{"formula": "Fe2GeS4", "sg": "Fd-3m, #227", "case": "-0.8% isotropic strain within the (001) plane", "xc": "PET-OMat-S (machine-learned potential)", "E_strain [meV atom⁻¹]": 1.326, "mean in-plane normal stress in the tension-positive convention [GPa]": -1.611}
{"formula": "Ba2LaNbO6", "sg": "C2/m, #12", "case": "-2.4% biaxial strain parallel to (010), zero out-of-plane strain", "xc": "DFT (r2SCAN)", "E_strain [meV atom⁻¹]": 19.39, "mean in-plane normal stress in the tension-positive convention [GPa]": -8.482}
{"formula": "Ti3NbN4", "sg": "P4/mmm, #123", "case": "+2.4% [110] uniaxial strain", "xc": "GFN1-xTB (tight binding)", "E_strain [meV atom⁻¹]": 4.998, "uniaxial stress (tension positive) [GPa]": 7.080}
{"formula": "Sn2S3Se", "sg": "Imm2, #44", "case": "+1.5% isotropic strain within the (001) plane", "xc": "PBE+D3(BJ)", "E_strain [meV atom⁻¹]": 2.222, "mean in-plane normal stress in the tension-positive convention [GPa]": 0.948}
{"formula": "LuBa2Cu3O6", "sg": "P4/mmm, #123", "case": "-2.4% isotropic strain within the (001) plane", "xc": "DFT (r2SCAN)", "remark": "doubtful", "E_strain [meV atom⁻¹]": 16.98}
{"formula": "Cd2SSe", "sg": "R3m, #160", "case": "+3% isotropic strain within the (0001) plane", "xc": "PET-OMAD-S (machine-learned potential)", "E_strain [meV atom⁻¹]": 12.93, "mean in-plane normal stress in the tension-positive convention [GPa]": 2.606}
{"formula": "HfNi5", "sg": "F-43m", "case": "+4.5% shear strain between [110] and [001]", "xc": "DFT-PBEsol", "E_strain [meV atom⁻¹]": 8.247, "σ_shear [GPa]": 4.890}
{"formula": "In3GaPAs3", "sg": "R3m, #160", "case": "uniaxially strained by +3% along [11-20], zero transverse strain", "xc": "GFN1-xTB (tight binding)", "E_strain [meV atom⁻¹]": 5.565, "uniaxial stress (tension positive) [GPa]": 2.259}
{"formula": "Li2Co3NbO8", "sg": "P6_3mc, #186", "case": "-1.2% [11-20] uniaxial strain", "xc": "PET-OMat-S (machine-learned potential)", "E_strain [meV atom⁻¹]": 0.816, "uniaxial stress (tension positive) [GPa]": -2.313}
{"formula": "B1 AgCl", "case": "+2.4% isotropic strain within the (111) plane", "xc": "DFT-PBEsol", "E_strain [meV atom⁻¹]": 1.774, "mean in-plane normal stress in the tension-positive convention [GPa]": 0.616}
{"formula": "Ga3Al2As4Sb", "sg": "R3m, #160", "case": "+2.4% isotropic strain within the (0001) plane", "xc": "DFT (LDA)", "E_strain [meV atom⁻¹]": 12.52, "mean in-plane normal stress in the tension-positive convention [GPa]": 3.427}
{"formula": "GeSi5", "sg": "Cm", "case": "+2.4% biaxial strain in the (001) plane, other dimensions held", "xc": "GFN1-xTB (tight binding)", "E_strain [meV atom⁻¹]": 14.10, "mean in-plane normal stress in the tension-positive convention [GPa]": 3.602}
{"formula": "GeSiO4", "sg": "Cmmm, #65", "case": "-1.5% isotropic strain within the (001) plane", "xc": "DFT-PBEsol", "E_strain [meV atom⁻¹]": 6.111, "mean in-plane normal stress in the tension-positive convention [GPa]": -7.324}
{"formula": "WMoSe2Te2", "sg": "P3m1, #156", "case": "+3% isotropic strain within the (0001) plane", "xc": "rev-vdW-DF2", "remark": "doubtful", "E_strain [meV atom⁻¹]": 21.33}
{"formula": "InGa3As4", "sg": "Amm2, #38", "case": "+4.5% isotropic strain within the (001) plane", "xc": "SevenNet-0 (machine-learned potential)", "E_strain [meV atom⁻¹]": 21.45, "mean in-plane normal stress in the tension-positive convention [GPa]": 2.976}
{"formula": "Li2AsPS6", "sg": "Cm, #8", "case": "+3% isotropic strain within the (100) plane", "xc": "PET-OMat-S+D3(BJ) (machine-learned potential)", "E_strain [meV atom⁻¹]": 4.686, "mean in-plane normal stress in the tension-positive convention [GPa]": 1.203}